Compound; System; Theory; Remark; Isotropic ²⁹Si hyperfine coupling a [MHz]; Axial ²⁹Si hyperfine coupling b (A∥ = a + 2b) [MHz]
Si; Pd_Si defect, charge -1, spin 1/2, about C1 symmetry, nucleus: Si with 4 Si at 2.35 to 2.36 Å, 5.97 Å from the atom with the most spin; HSE; "not the lowest state that a search found; the ground state is unsure; the isotropic part lacks core polarization"; -31.9; -4.24